At the scalar-relativistic PBE0 level, a two-atom system of uncharged Mg and Br in free space (lowest-lying state found, classical elastic scattering, repulsive part of the interaction, vs. relative kinetic energy) (remark: not checked against measurements) shows a diffusion cross-section Q⁽¹⁾ at E = 100 eV of 3.35 Å².
According to scalar-relativistic PBE0, an isolated pair of neutral Fe and Kr atoms (lowest electronic state found, classical scattering by the repulsive part of the potential, by centre-of-mass energy) (remark: not checked against measurements) has a diffusion cross-section Q⁽¹⁾ at E = 100 eV of 3.85 Å², a diffusion cross-section Q⁽¹⁾ at E = 300 eV of 2.38 Å², a diffusion cross-section Q⁽¹⁾ at E = 1000 eV of 1.29 Å² and a diffusion cross-section Q⁽¹⁾ at E = 3000 eV of 0.649 Å².
According to scalar-relativistic ωB97M-V, a two-atom system of uncharged Al and Se in free space (lowest-lying state found, classical elastic scattering, repulsive part of the interaction, vs. relative kinetic energy) (remark: not checked against measurements) has a diffusion cross-section Q⁽¹⁾ at E = 100 eV of 3.32 Å² and a diffusion cross-section Q⁽¹⁾ at E = 300 eV of 1.89 Å².
According to scalar-relativistic LDA, a two-atom system of uncharged Mo and Ru in free space (lowest-lying state found, classical elastic scattering, repulsive part of the interaction, vs. relative kinetic energy) (remark: not checked against measurements) has a diffusion cross-section Q⁽¹⁾ at E = 100 eV of 4.33 Å², a diffusion cross-section Q⁽¹⁾ at E = 300 eV of 2.95 Å², a diffusion cross-section Q⁽¹⁾ at E = 1000 eV of 1.76 Å² and a diffusion cross-section Q⁽¹⁾ at E = 3000 eV of 0.940 Å².
According to scalar-relativistic r2SCAN, a two-atom system of uncharged Na and Se in free space (lowest-lying state found, classical elastic scattering, repulsive part of the interaction, vs. relative kinetic energy) (remark: not checked against measurements) has a diffusion cross-section Q⁽¹⁾ at E = 100 eV of 2.96 Å², a diffusion cross-section Q⁽¹⁾ at E = 300 eV of 1.74 Å², a diffusion cross-section Q⁽¹⁾ at E = 1000 eV of 0.858 Å² and a diffusion cross-section Q⁽¹⁾ at E = 3000 eV of 0.389 Å².
According to scalar-relativistic LDA, an isolated pair of neutral Cs and Ta atoms (lowest electronic state found, classical scattering by the repulsive part of the potential, by centre-of-mass energy) (remark: not checked against measurements) has a diffusion cross-section Q⁽¹⁾ at E = 100 eV of 5.86 Å², a diffusion cross-section Q⁽¹⁾ at E = 300 eV of 3.76 Å², a diffusion cross-section Q⁽¹⁾ at E = 1000 eV of 2.14 Å² and a diffusion cross-section Q⁽¹⁾ at E = 3000 eV of 1.20 Å².
According to scalar-relativistic CCSD(T), an isolated pair of neutral Si and Au atoms (lowest electronic state found, classical scattering by the repulsive part of the potential, by centre-of-mass energy) (remark: not checked against measurements) has a diffusion cross-section Q⁽¹⁾ at E = 100 eV of 4.01 Å², a diffusion cross-section Q⁽¹⁾ at E = 300 eV of 2.53 Å² and a diffusion cross-section Q⁽¹⁾ at E = 1000 eV of 1.33 Å².
According to scalar-relativistic Hartree-Fock, an isolated pair of neutral Ba and Pb atoms (lowest electronic state found, classical scattering by the repulsive part of the potential, by centre-of-mass energy) (remark: not checked against measurements) has a diffusion cross-section Q⁽¹⁾ at E = 100 eV of 6.66 Å², a diffusion cross-section Q⁽¹⁾ at E = 300 eV of 4.19 Å², a diffusion cross-section Q⁽¹⁾ at E = 1000 eV of 2.41 Å² and a diffusion cross-section Q⁽¹⁾ at E = 3000 eV of 1.34 Å².
At the scalar-relativistic MP2 level, a two-atom system of uncharged Fe and Ga in free space (lowest-lying state found, classical elastic scattering, repulsive part of the interaction, vs. relative kinetic energy) (remark: not checked against measurements; less sure, as one determinant describes the pair poorly; far from CCSD(T), as second order isn't enough) shows a diffusion cross-section Q⁽¹⁾ at E = 100 eV of 3.51 Å² and a diffusion cross-section Q⁽¹⁾ at E = 300 eV of 2.19 Å².
According to scalar-relativistic CCSD(T), a two-atom system of uncharged N and Co in free space (lowest-lying state found, classical elastic scattering, repulsive part of the interaction, vs. relative kinetic energy) (remark: not checked against measurements) has a diffusion cross-section Q⁽¹⁾ at E = 100 eV of 1.83 Å² and a diffusion cross-section Q⁽¹⁾ at E = 300 eV of 1.10 Å².
At the scalar-relativistic ωB97M-V level, a two-atom system of uncharged K and Fe in free space (lowest-lying state found, classical elastic scattering, repulsive part of the interaction, vs. relative kinetic energy) (remark: not checked against measurements) shows a diffusion cross-section Q⁽¹⁾ at E = 100 eV of 3.08 Å², a diffusion cross-section Q⁽¹⁾ at E = 300 eV of 1.81 Å², a diffusion cross-section Q⁽¹⁾ at E = 1000 eV of 0.966 Å² and a diffusion cross-section Q⁽¹⁾ at E = 3000 eV of 0.461 Å².
At the scalar-relativistic ωB97M-V level, a two-atom system of uncharged Co and Pb in free space (lowest-lying state found, classical elastic scattering, repulsive part of the interaction, vs. relative kinetic energy) (remark: not checked against measurements) shows a diffusion cross-section Q⁽¹⁾ at E = 100 eV of 4.76 Å², a diffusion cross-section Q⁽¹⁾ at E = 300 eV of 3.02 Å², a diffusion cross-section Q⁽¹⁾ at E = 1000 eV of 1.68 Å² and a diffusion cross-section Q⁽¹⁾ at E = 3000 eV of 0.931 Å².
At the scalar-relativistic Hartree-Fock level, a two-atom system of uncharged Te and W in free space (lowest-lying state found, classical elastic scattering, repulsive part of the interaction, vs. relative kinetic energy) (remark: not checked against measurements) shows a diffusion cross-section Q⁽¹⁾ at E = 100 eV of 5.93 Å², a diffusion cross-section Q⁽¹⁾ at E = 300 eV of 3.76 Å², a diffusion cross-section Q⁽¹⁾ at E = 1000 eV of 2.12 Å² and a diffusion cross-section Q⁽¹⁾ at E = 3000 eV of 1.19 Å².
According to scalar-relativistic MP2, a two-atom system of uncharged Na and Mn in free space (lowest-lying state found, classical elastic scattering, repulsive part of the interaction, vs. relative kinetic energy) (remark: not checked against measurements; less sure, as one determinant describes the pair poorly) has a diffusion cross-section Q⁽¹⁾ at E = 100 eV of 2.81 Å², a diffusion cross-section Q⁽¹⁾ at E = 300 eV of 1.51 Å², a diffusion cross-section Q⁽¹⁾ at E = 1000 eV of 0.697 Å² and a diffusion cross-section Q⁽¹⁾ at E = 3000 eV of 0.319 Å².
According to scalar-relativistic r2SCAN, an isolated pair of neutral Ca and Ta atoms (lowest electronic state found, classical scattering by the repulsive part of the potential, by centre-of-mass energy) (remark: not checked against measurements) has a diffusion cross-section Q⁽¹⁾ at E = 100 eV of 4.23 Å², a diffusion cross-section Q⁽¹⁾ at E = 300 eV of 2.63 Å², a diffusion cross-section Q⁽¹⁾ at E = 1000 eV of 1.44 Å² and a diffusion cross-section Q⁽¹⁾ at E = 3000 eV of 0.754 Å².
According to scalar-relativistic r2SCAN, a two-atom system of uncharged B and Mo in free space (lowest-lying state found, classical elastic scattering, repulsive part of the interaction, vs. relative kinetic energy) (remark: not checked against measurements) has a diffusion cross-section Q⁽¹⁾ at E = 100 eV of 2.34 Å², a diffusion cross-section Q⁽¹⁾ at E = 300 eV of 1.34 Å², a diffusion cross-section Q⁽¹⁾ at E = 1000 eV of 0.609 Å² and a diffusion cross-section Q⁽¹⁾ at E = 3000 eV of 0.260 Å².